Simulation summary

| Compound | Case | Functional | Remark | Result |
|---|---|---|---|---|
| hydroxylated monoclinic ZrO2(001), with 7.5 bridging OH per nm², after replacing 1.9 OH per nm² by Br | reaction OH(surface) + 1/2 Br2(g) → Br(surface) + 1/2 O2(g) + 1/2 H2(g), 1.07 nm² cell | RPBE//r2SCAN+rVV10 | not checked against measurements | average ΔE of reaction over the coverage range from zero to the present coverage 1.80 eV |
| saddle point for the gas-phase BCl(OCH₃)₂ + CH₃OH → B(OCH₃)₃ + HCl protonolysis reaction | singlet reaction channel | ωB97X-D3(BJ) | - | unsigned imaginary frequency νi 295 cm^-1; overall charge on the first reactant's atoms by Hirshfeld (stockholder) partitioning -0.28 e |
| amorphous indium gallium zinc oxide with an atomic ratio of In:Ga:Zn = 1:1:4 | O atom (bonded to 1 In and 3 Zn; 2.67 Å from the defect) (the higher in coupling of 2 such) at an O vacancy with one H 4.2 Å away (charge -1; as H on metal; the missing O was bonded to 4 Zn; the metals nearest to the vacant site are Zn at 1.5 Å, Zn at 1.7 Å, In at 2.1 Å, Zn at 2.7 Å and Zn at 3.3 Å) | LAK on r2SCAN geometries | such values missed their lab check; a learned potential made the glass; it may ionize in a larger cell; metals trap two of the electrons, and in HSE06 such forms are almost never as stable as charge +1 | ¹⁷O quadrupolar coupling constant C_Q 2.64 MHz |
| the reaction NH3* + Cl* → NH2* + HCl* on Ir(111) precovered with 7.8 Cl per nm² | 1.03 nm² cell | r2SCAN+rVV10//rev-vdW-DF2 | the same calculation in rev-vdW-DF2 missed its lab check on clean surfaces' barriers; the layer rearranges into a higher form than its reference, and a lower one may exist; the barrier may be too high, as the path starts above the reactants' lowest state; the search may have missed a lower arrangement of the layer | ΔE‡ from the separately adsorbed reactants 1.98 eV; reverse activation barrier from the separately adsorbed products 0.40 eV |
| Ga-Zn-O in the amorphous phase (Ga:Zn at. ratio 2:1) | O atom (neighbours Ga at 1.89 Å (which has 4 O), Ga at 1.95 Å (5 O), Zn at 2.08 Å (4 O), Ga at 2.09 Å (4 O); 3.67 Å from the defect) at an O vacancy holding two H (charge 0; as two H on metals; the missing O was bonded to 2 Ga and 2 Zn; nearest metals Zn at 1.7 Å, Ga at 2.0 Å, Ga at 2.2 Å, Zn at 2.4 Å and Zn at 3.5 Å) | r²SCAN | such values missed their lab check; a learned potential made the glass | ¹⁷O quadrupolar coupling constant C_Q 2.69 MHz; EFG tensor asymmetry 0.72 |
| slab of N-terminated rocksalt TaN(111) (7 atomic layers) sandwiched between two C11b WSi₂(110) electrodes | written from the bottom layer up, lattice-matched with 3:7:3 surface cells, strains up to 3.4%, close-packed rows misoriented by 19° at the lower interface and 19° at the upper | r²SCAN | an idealized interface; a layer is distorted or partly rebuilt | nearest-neighbor Ta-W distance (shortest) across the upper TaN/WSi₂ interface 3.37 angstrom |
| In-Zn-O in the amorphous phase (In:Zn at. ratio 1:1) | In atom (bonded to 5 O; 3.21 Å from the defect) at interstitial H (charge -1; as H on metal; nearest metals Zn at 1.6 Å, In at 1.9 Å, Zn at 2.2 Å, In at 3.2 Å and In at 3.2 Å) | r²SCAN | such values missed their lab check, which had only other elements; a learned potential made the glass; usually not the lowest form at this charge; the sign means little, as η is near 1 | ¹¹⁵In nuclear quadrupole coupling constant (C_Q) -160 MHz; EFG tensor asymmetry 0.90 |
| W(110) (clean surface) | Ni atom (in C3NiO3; bonded to 3 C, and to 3 W of the surface) of the adsorbed product of the step Ni(CO)4 → Ni(CO)3* + CO*, surface coverage 0.88 nm⁻² | PBEsol ΔSCF on r2SCAN+rVV10 geometries | its lab check passed, but had no case like this; its calibration, in a metal, may not carry over; the product may have lower forms; less sure for a transition metal in a compound | Ni 2p3/2 core-level binding energy relative to EF (calibrated against one experimental peak) 853.47 eV |